DFT results

At the r2SCAN level, rhombohedral InIrSe3 (space group R-3) shows a field gradient Vzz (In) of 8.72 ×10²¹ V/m², a field gradient's asymmetry (In) of 0.00, a quadrupole coupling size (In) of 163 MHz, a highest NQR line (In) of 27.1 MHz, a field gradient Vzz (Se) of -12.1 ×10²¹ V/m² and a field gradient's asymmetry (Se) of 0.43.

According to r2SCAN, hexagonal BaZn3 (space group P6_3/mmc) has a field gradient Vzz (Ba) of 9.55 ×10²¹ V/m², a field gradient's asymmetry (Ba) of 0.00, a quadrupole coupling size (Ba) of 54.5 MHz, a highest NQR line (Ba) of 27.2 MHz, a field gradient Vzz (Zn) of -1.71 ×10²¹ V/m² and a field gradient's asymmetry (Zn) of 0.44.

According to r2SCAN, KCoVS3 (space group P21/m) has a field gradient Vzz (K) of -1.93 ×10²¹ V/m², a field gradient's asymmetry (K) of 0.45, a quadrupole coupling size (K) of 2.82 MHz, a highest NQR line (K) of 1.46 MHz, a field gradient Vzz (Co) of -1.99 ×10²¹ V/m² and a field gradient's asymmetry (Co) of 0.97.

At the r²SCAN+rVV10 level, monoclinic Tl3Ce2CrSe6 (space group C2/m) shows a field gradient Vzz (Cr) of 1.21 ×10²¹ V/m², a field gradient's asymmetry (Cr) of 0.91, a quadrupole coupling size (Cr) of 4.39 MHz and a highest NQR line (Cr) of 2.48 MHz.

At the r2SCAN level, trigonal La2MgAu4Sn (space group P-3m1) shows a field gradient Vzz (La) of -2.28 ×10²¹ V/m², a field gradient's asymmetry (La) of 0.00, a quadrupole coupling size (La) of 11.4 MHz, a highest NQR line (La) of 2.44 MHz, a field gradient Vzz (Mg) of 3.05 ×10²¹ V/m² and a field gradient's asymmetry (Mg) of 0.00.

According to r²SCAN+rVV10, trigonal Hg3HfSe2Cl6 (space group P-3m1) has a field gradient Vzz (Cl) of 7.21 ×10²¹ V/m², a field gradient's asymmetry (Cl) of 0.34, a quadrupole coupling size (Cl) of 14.3 MHz and a highest NQR line (Cl) of 7.26 MHz.

At the r²SCAN+U level, orthorhombic U2O2Cl4F (space group Cmmm) shows a field gradient Vzz (O) of 2.66 ×10²¹ V/m², a field gradient's asymmetry (O) of 0.07, a quadrupole coupling size (O) of 1.65 MHz, a highest NQR line (O) of 0.494 MHz, a field gradient Vzz (Cl) of 6.22 ×10²¹ V/m² and a field gradient's asymmetry (Cl) of 0.52.

According to r²SCAN+U, triclinic Mn3Cr2V(PO4)6 (space group P1) has a field gradient Vzz (V) of -8.58 ×10²¹ V/m², a field gradient's asymmetry (V) of 0.68, a quadrupole coupling size (V) of 10.8 MHz and a highest NQR line (V) of 2.20 MHz.